r2SCAN ΔSCF gives the fluorine–nitrogen complex (F_i–N_O) in low quartz (SiO2) (charge 0, atom: Si with 3 O at 1.61 Å and 1 N at 1.71 Å, 1.7 Å from the defect) (remark: such values missed their lab check; the frozen core may make Si's shifts 10 to 20% too large) a ΔBE(Si 2p) vs. defect-free bulk of -0.25 eV, a Si 2p initial-state CLS vs. defect-free bulk of -0.11 eV and a final-state contribution to the Si 2p core-level shift relative to the perfect crystal of -0.14 eV. optB88-vdW//rev-vdW-DF2 predicts that the reaction WH2Cp2* + O* → WH2(cyclo[CCHCHCHCH])(Cp)* + OH* on W(110) (remark: this method puts whole depositions too far uphill) has a reaction energy with each species adsorbed separately of 0.46 eV. rev-vdW-DF2//r2SCAN+rVV10 predicts that the etch step (*Si)3SiF + HF(g) + NH3(g) → (*Si)2SiF2 + *SiH + NH3(g) (HF breaking the Si-Si back bond, with NH3 as the proton's relay) on Si(111) with one H on each top Si atom (A = 1.15 nm² per surface cell) (remark: r2SCAN+rVV10 missed its lab check on barriers; a higher saddle may lie on the way; the saddle covers only a later part of the step; the saddle covers only part of the step) has a reverse barrier height referenced to the adsorbed products of 1.30 eV. PBEsol gives layered hexagonal Al0.75Sc0.25N, held flat, with Si substituted on 12.5% of cation sites and 4.17% of cation sites left vacant for charge compensation (relaxed lattice parameters and positions (zero stress), one Al28Sc12Si6N48 SQS, no configurational averaging) (remark: not checked against measurements) an a-axis lattice constant of 3.387 Å and a c lattice parameter of 4.240 Å. LAK on r2SCAN geometries gives an O atom (bonded to 1 In and 2 Ga; 3.68 Å from the defect) at an O vacancy (charge 0; the missing O was bonded to 2 In and 2 Ga; nearest metals In at 2.0 Å, In at 2.0 Å, Ga at 2.1 Å, Ga at 2.5 Å and Ga at 3.1 Å) in amorphous In-Ga oxide (In:Ga = 1:5) (remark: such values missed their lab check; a learned potential made the glass) a C_Q(¹⁷O) of 5.08 MHz. optB88-vdW//rev-vdW-DF2 predicts that the reaction Mo(C6H6)(CO)3* → Mo(CO)3* + C6H6* on Mo(110) (remark: this method puts whole depositions too far uphill) has a reaction energy with each species adsorbed separately of -0.61 eV. r2SCAN gives P on O's site in monoclinic HfO2 (P21/c) (on the O site with 4 Hf neighbours at a mean 2.20 Å, net spin 0 μB at charge +3 and 1 μB at charge +2, in a metastable form at charge +2) (remark: it has rearranged away from the named sites; one charge is never the lowest (negative U)) a mass-weighted displacement ΔQ between charge states +3 and +2 of 3.30 amu^½ Å and a max. atomic displacement, +3/+2 of 0.22 Å. LAK on r2SCAN geometries gives a Zn atom (bonded to 5 O; to 4 O without the defect; 2.56 Å from the defect) at interstitial H (charge +1; as a hydroxyl; nearest metals Zn at 2.2 Å, Ga at 2.4 Å, Zn at 2.6 Å, Zn at 2.7 Å and In at 2.7 Å) in amorphous InGaZnO4 (cooled at 270 K/ps) (remark: such values missed their lab check; a learned potential made the glass) an electric quadrupole interaction constant C_Q(⁶⁷Zn) of 12.1 MHz. RPBE//rev-vdW-DF2 predicts that *CH3CHCH3 → *CH3CCH3 + *H on t-WSi2(112) (tetragonal phase, Si-terminated) (remark: not checked against measurements) has a reaction energy with each species adsorbed separately of 0.72 eV. TASK gives H interstitial near the nitrided SiO2/4H-SiC interface on the polar faces (SiO2/Si-face 4H-SiC(0001) after nitridation, within the amorphous SiO2 layer 1.1 Å from interface 1, q = +2: bound to 1 C, q = -1: bound to 1 Si) (remark: one site in one model; the same calculation in HSE06 missed its lab check) an effective U for charge state 0 of -0.03 eV. r2SCAN gives an O atom (bonded to 3 In; 3.71 Å from the defect) at interstitial H (charge +1; as a hydroxyl; nearest metals In at 2.7 Å, In at 2.7 Å, In at 2.7 Å, In at 2.8 Å and In at 2.9 Å) in amorphous In2O3 (remark: such values missed their lab check; a learned potential made the glass) a C_Q(¹⁷O) of 4.68 MHz and a η (EFG) of 0.07. CCSD(T)//ωB97X-D3(BJ) gives the gas-phase dissociative ionization e⁻ + Ga(OEt)2 → Ga(OEt) + OEt⁺ (rearranged) + 2 e⁻ (remark: not checked against measurements) a reaction threshold energy from thermochemistry at 0 K of 7.89 eV. PBEsol gives a 2-atom iron nucleus on the graphene surface (not reacted with the substrate) (remark: the same calculation in r2SCAN+rVV10 missed its lab check) an energy of the heaped or upright form less the flat-lying form of -0.07 eV. PBEsol on HSE06 geometries gives the vacancy–silicon complex (VC–SiC) in 4H-SiC (4H polytype, charge -1, spin 1/2, on the quasi-cubic site of C and the quasi-cubic site of C, about C1 symmetry, nucleus: Si with 3 C at 1.90 to 1.97 Å, with the most spin) a Voronoi atomic spin population ρ of 0.228 electrons. transition-state theory on CCSD(T)//PBE0-D3(BJ) gives the gas-phase reaction InMe3 + NH3 → InMe2(NH2) + CH4 (remark: not checked against measurements; the barrier from the reactants' complex may be much higher) a log10 k_eff (s⁻¹) per molecule at 100 Pa co-reactant pressure and 200 °C of -5.7, a log10 k_eff (s⁻¹) per molecule at 100 Pa co-reactant pressure and 300 °C of -4.2 and a log10 k_eff (s⁻¹) per molecule at 100 Pa co-reactant pressure and 400 °C of -3.1. PBEsol on r2SCAN+rVV10 geometries predicts that Gd substituting for Hf paired with an O vacancy at the 180° domain wall on (010) in polar orthorhombic (Pca2₁) HfO2 (wall without tetragonal-mode reversal or polar-layer shift, moving with O kept inside its metal tetrahedron, one q = +1 complex per 53 Å² of wall, located at (0, 0, 0) and (0.25, -0.25, -0.25) in the non-polar parent cell, 3-fold O site) (remark: not checked against measurements) has an intrinsic domain-wall motion barrier (no defect) for the same wall area of 0.234 eV. CCSD(T)//ωB97X-D3(BJ) predicts that the gas-phase dissociation HfCpCl → HfCl + Cp (remark: not checked against measurements; a ground state's spin is unsure) has a bond dissociation energy (BDE) at 0 K of 4.58 eV. r2SCAN+rVV10 predicts that the reaction H2S(g) → S(surface) + H2(g) on initially bare Cu(111), after adsorbing 1.5 S per nm² (0.66 nm² cell) (remark: this method missed its lab check) has a mean differential reaction energy over the range from zero to this coverage of -1.47 eV. rev-vdW-DF2//r2SCAN+rVV10 predicts that the ligand transfer F* + BCl3 → Cl* + BFCl2, which hands Cl to the added Hf atom (originally bonded to 6 F) on HfF4(100) with one added HfF4 unit (1.52 nm² cell) (remark: r2SCAN+rVV10 missed its lab check on barriers; a higher saddle may lie on the way) has an activation barrier relative to the adsorbed state of 0.37 eV, a transition-state energy relative to the separated reactants of -0.21 eV, a reverse barrier height referenced to the adsorbed products of 0.25 eV and an overall barrier including desorption (largest rise from any state to a later one) of 0.37 eV. r2SCAN-D4//PBE0-D3(BJ) gives the gas-phase reaction Ge(NEtMe)4 + HF → GeF(NEtMe)3 + HNEtMe (remark: not checked against measurements; the reactants first form a complex; the barrier from the reactants' complex may be much higher) a single-step enthalpy of the transition state relative to separated reactants at 298 K of -12.6 kJ mol⁻¹. transition-state theory on RPBE with PBEsol's prefactor predicts that a single Ir adatom at an A step (with a square microfacet) of Rh(111) (remark: the same calculation in r2SCAN+rVV10 missed its lab check on barriers; the adatom is metastable, as it's lower once it enters or rearranges the surface) has a rate constant k(25 °C) per path for terrace hops of 2.4e+08 s⁻¹, a rate constant k(100 °C) per path for terrace hops of 1.5e+09 s⁻¹, a rate constant k(250 °C) per path for terrace hops of 1.2e+10 s⁻¹ and a rate constant k(400 °C) per path for terrace hops of 4e+10 s⁻¹. RPBE//rev-vdW-DF2 predicts that the reaction C2H6* → 2 CH3* on Si-terminated tetragonal MoSi2(112) (remark: the reactant is unbound in this method, so this means little) has an activation energy from the adsorbed reactant of 2.07 eV. r2SCAN with HSE06 band edges gives ruthenium incorporated on the boron sublattice (RuB) in zinc-blende BN (Δμ_i = 0 for all elements, relative to the elemental phases) (remark: not converged with the cell's size; not checked against measurements) an energy of defect formation with the Fermi level at the gap centre of 10.51 eV and a favored charge state for the Fermi level at the gap center of 1 e. LDA predicts that wurtzite AlN co-doped with Zn (25% of cation sites) and Si (25% of cation sites) (relaxed lattice parameters and positions (zero stress), one Al24Zn12Si12N48 SQS, no configurational averaging) (remark: not checked against measurements) has an a-axis lattice constant of 3.074 Å and a c lattice parameter of 4.975 Å.